{"formula": "surface reaction Ru(dmbd)(CO)3* -> Ru(CH3C(CH)C(CH2)CH3)(CO)3* + H* over the (10-15) facet of Ru precovered with 5.9 CO per nm²", "case": "1.69 nm² cell, dmbd: 2,3-dimethylbutadiene", "xc": "rev-vdW-DF2", "remark": "this method missed its lab check on clean surfaces' barriers", "activation energy (Ea) relative to the adsorbed reactant state [eV]": 0.72}